First-principles data

Q: What does r2SCAN give for Sc3TiGa4 in Pmma?
A: The ΔHf is -0.57 eV per atom.

Task: estimate the HSE06 result for copper germanium selenide in P31m.
Answer: theoretical band gap 0.00 eV
When Cu2GeSe3 (monoclinic) is measured, the band gap is 0.78 eV.

Task: estimate the r2SCAN result for F11 Rh2 Sr1 in I4/mcm.
Answer: total magnetic moment per atom 0.21 μB per atom

Q: What does r2SCAN give for Pt2 Se2 Y7 in Imm2?
A: The mean ε2 over 800–2500 nm (interband only, no Drude term) is 25.

Q: What does r2SCAN give for Al9 Hf2 Li1 in P4/mmm?
A: The ⟨V_Bader⟩(Li) is 3.3 Å^3, the ⟨V_Bader⟩(Hf) is 17.0 Å^3 and the ⟨V_Bader⟩(Al) is 17.8 Å^3.

Task: estimate the r²SCAN + spin-orbit coupling result for VCo3Ni4 in I4/mmm.
Answer: mL(V) with spins along the c direction -0.011 μ_B, mL(Ni) with spins along the c direction 0.033 μ_B, orbital moment of V for a-axis magnetisation -0.007 μ_B and orbital moment of Ni for a-axis magnetisation 0.025 μ_B

Q: What does r2SCAN give for In1 Ni8 Y3 in R3m?
A: The Y 4d partial density of states at the Fermi level per eV per Y atom is 0.41, the Ni 3d partial density of states at the Fermi level per eV per Ni atom is 0.68, the In 5s partial density of states at the Fermi level per eV per In atom is 0.055 and the In 5p partial density of states at the Fermi level per eV per In atom is 0.55.

Task: estimate the r2SCAN result for Al1 C1 Ru1 Y2 in P4/mmm.
Answer: volume per atom 19.1 Å³ per atom